- amorphous SiO2 with 4.1 OH per nm², reaction O-[C3H9Si]* + ZnEt2 → O-ZnEt* + [C3H9Si]Et (ZnEt2 = diethylzinc) at a full inhibitor layer of (dimethylamino)trimethylsilane (bound by SiMe3(NMe2) + H* → SiC3H9* + C2H7N; 2.8 per nm²), 1.45 nm² cell: r2SCAN+rVV10 (remark: not checked against measurements; one patch of a glass that a learned potential made; the slab has a lower form) energy of the transition state with respect to the separated reactants 1.42 eV, activation barrier from the adsorbed state 1.99 eV, adsorbed-product state energy with respect to the isolated reactants -0.47 eV, ΔE_rxn (separated reactants → separated products) 0.06 eV